HSE06 (relaxed in HSE06) predicts that Cl_O in low-density a-InGaZnO4 (5.24 g/cm³) (O site, originally CN = 4 with r(Ga–O) = 1.86, 1.90 Å and r(Zn–O) = 2.03, 2.27 Å) (remark: a learned potential made the glass; not checked against measurements; one site in one model; it settled at another place or with other bonds; includes a lasting rearrangement of the glass) has a Fermi level, counted upwards from the conduction band minimum, at which the ion takes two electrons and parts into a neutral O vacancy and a distant ion (charge +1) of 0.48 eV. r²SCAN predicts that the F-for-O substitution in amorphous Ga-Zn oxide with 1 Ga to every 5 Zn (O site originally coordinated by four Zn atoms at 1.89, 1.94, 1.96 and 2.19 Å) (remark: a learned potential made the glass; not checked against measurements; one site in one model) has a Fermi level, counted upwards from the conduction band minimum, at which the ion takes two electrons and parts into a neutral O vacancy and a distant ion (charge +1) of 0.26 eV. DD-PBE0 predicts that the O-site F dopant in amorphous InGaZnO (In/Ga/Zn = 10/1/1) (O site originally coordinated by three In atoms at 2.01, 2.12 and 2.14 Å) (remark: a learned potential made the glass; not checked against measurements; one site in one model) has a Fermi level, counted upwards from the conduction band minimum, at which the ion takes two electrons and parts into a neutral O vacancy and a distant ion (charge +1) of 0.28 eV. DD-PBE0 predicts that F on O's site in amorphous In-Ga-Zn oxide (In:Ga:Zn = 2:1:3) (at an O site originally bonded to Ga at 1.78 Å, Zn at 1.88 Å, Zn at 1.97 Å) (remark: a learned potential made the glass; not checked against measurements; one site in one model) has a Fermi level, counted upwards from the conduction band minimum, at which the ion takes two electrons and parts into a neutral O vacancy and a distant ion (charge +1) of 0.30 eV.